First-principles data

compound  symmetry  case  theory  remark  result
orthorhombic Hf$_3$SiO$_8$  Immm, orthorhombic  -0.75% (100) biaxial strain  r2SCAN meta-GGA  -  m$_h$* (harmonic average over directions) 1.682 m_0; strain energy per atom 1.864 meV per atom; average of the two in-plane principal stresses (tension taken as positive) -3.284 GPa
triclinic Zr$_2$N$_2$O  P1, triclinic  -4.5% uniaxial deformation along [001]  GGA-PBEsol  doubtful  m$_h$* (harmonic average over directions) 0.899 m_0
monoclinic MgZn$_2$O$_3$  Cm, monoclinic  +2.4% (100) biaxial strain  r2SCAN meta-GGA  -  m$_h$* (harmonic average over directions) 0.819 m_0; strain energy per atom 8.068 meV per atom; average of the two in-plane principal stresses (tension taken as positive) 4.617 GPa
monoclinic SnGeSiN$_4$  Pm, monoclinic  -  GGA-PBE  doubtful  m$_h$* (harmonic average over directions) 2.217 m_0
Sr2BiTaO6  Pmm2  -  DFT-LDA  doubtful  m$_h$* (harmonic average over directions) 1.127 m_0
CrNbO4  Imm2  -  GGA-PBEsol  -  m$_h$* (harmonic average over directions) 1.773 m_0; largest local magnetic moment (spin contribution) 2.617 μB
monoclinic In$_2$GaAl$_3$N$_6$  Cm, monoclinic  +1.5% (001) biaxial strain  GGA-PBEsol  doubtful  m$_h$* (harmonic average over directions) 1.487 m_0
wurtz-stannite MgCu$_2$SiSe$_4$  -  -4.5% strain along [100], no Poisson relaxation  DFT-LDA  -  m$_h$* (harmonic average over directions) 0.366 m_0
orthorhombic Cd$_2$ZnF$_6$  Immm, orthorhombic  under 6 GPa  GGA-PBE  doubtful  m$_h$* (harmonic average over directions) 3.168 m_0
Zn7S6Se  Imm2  -1.5% biaxial strain in the (001) plane  r2SCAN meta-GGA  -  m$_h$* (harmonic average over directions) 0.448 m_0; strain energy per atom 2.802 meV per atom; average of the two in-plane principal stresses (tension taken as positive) -1.419 GPa
hexagonal K$_6$ZnS$_4$  P6$_3$mc, hexagonal  -0.75% uniaxial deformation along [11$\bar{2}$0]  GGA-PBEsol  doubtful  m$_h$* (harmonic average over directions) 1.404 m_0
orthorhombic TiGe$_3$O$_8$  Immm, orthorhombic  -  GGA-PBEsol  -  m$_h$* (harmonic average over directions) 1.460 m_0
trigonal ordered Sn$_{0.25}$Ge$_{0.75}$O$_2$  P3m1, trigonal  -  GGA-PBE  doubtful  m$_h$* (harmonic average over directions) 2.671 m_0
anatase-type ZrO$_2$  I4$_1$/amd, tetragonal  -  GGA-PBE  doubtful  m$_h$* (harmonic average over directions) 1.868 m_0
tetragonal Ge$_2$Si  I$\bar{4}$m2, tetragonal  -1% (110) biaxial strain  GLLB-SC  -  m$_h$* (harmonic average over directions) 0.134 m_0
Hg2Mg3S4Se  R3m  +2% biaxial strain in the (0001) plane, other dimensions held  PW91  -  m$_h$* (harmonic average over directions) 0.244 m_0; strain energy per atom 7.923 meV per atom; average of the two in-plane principal stresses (tension taken as positive) 2.395 GPa
orthorhombic TaVO$_5$  Pmn2$_1$, orthorhombic  -  SCAN  -  m$_h$* (harmonic average over directions) 2.199 m_0
orthorhombic YScInN$_3$  Imm2, orthorhombic  constrained to the YScGaN$_3$ lattice  r2SCAN meta-GGA  -  m$_h$* (harmonic average over directions) 0.561 m_0
InB3N3P  Pmm2  -  vdW-DF-cx  doubtful: the gap is so narrow that the bands may be inverted  m$_h$* (harmonic average over directions) 0.630 m_0
B6N5P  Cm  -  DFT-LDA  -  m$_h$* (harmonic average over directions) 0.347 m_0
KAlO2  Fd-3m  -  GGA-PBE  doubtful  m$_h$* (harmonic average over directions) 1.778 m_0
orthorhombic LiGeNbO$_5$  Pnma, orthorhombic  -1.5% strain along [100], no Poisson relaxation  GGA-PBE  -  m$_h$* (harmonic average over directions) 2.574 m_0; strain energy per atom 1.518 meV per atom; σ$_{uniaxial}$ (tensile > 0) -2.194 GPa
Na3AlCSe  Ima2  +2% biaxial strain in the (001) plane  WC  -  m$_h$* (harmonic average over directions) 1.702 m_0
orthorhombic B$_4$PAs$_2$Sb  Pmm2, orthorhombic  -  PBE+D4  -  m$_h$* (harmonic average over directions) 0.263 m_0
monoclinic ordered Ge$_{0.25}$Si$_{0.75}$O$_2$  C2/m, monoclinic  biaxially strained by +3% in the (100) plane, cell otherwise fixed  GGA-PBE  -  m$_h$* (harmonic average over directions) 1.360 m_0; average of the two in-plane principal stresses (tension taken as positive) 17.76 GPa
tetragonal ordered Ba$_{0.5}$Sr$_{0.5}$TiO$_3$  I4mm, tetragonal  [001], [100] shear strain component = +1.5%  mBJ  doubtful  m$_h$* (harmonic average over directions) 1.478 m_0
monoclinic Cs$_3$BrI$_2$  C2/m, monoclinic  under 3 GPa  PBE+D3(BJ)  -  m$_h$* (harmonic average over directions) 0.923 m_0
monoclinic ordered In$_{1.5}$Al$_{0.5}$BN$_3$  Cm, monoclinic  -  r2SCAN meta-GGA  -  m$_h$* (harmonic average over directions) 0.429 m_0
Sn2ZrTiO6  Amm2  -  GGA-PBEsol  doubtful  m$_h$* (harmonic average over directions) 0.549 m_0
tetragonal ordered Sr$_{0.5}$Ca$_{0.5}$TiO$_3$  P4mm, tetragonal  +1.2% (001) biaxial strain  r2SCAN meta-GGA  doubtful  m$_h$* (harmonic average over directions) 1.200 m_0; strain energy per atom 3.300 meV per atom; average of the two in-plane principal stresses (tension taken as positive) 4.301 GPa
trigonal LaGaAlSb$_3$  P3m1, trigonal  -  PBE+D3(BJ)  -  m$_h$* (harmonic average over directions) 0.179 m_0
tetragonal ordered KAgSe$_{0.5}$Te$_{0.5}$  P4mm, tetragonal  -  PBE+D3  doubtful  m$_h$* (harmonic average over directions) 0.357 m_0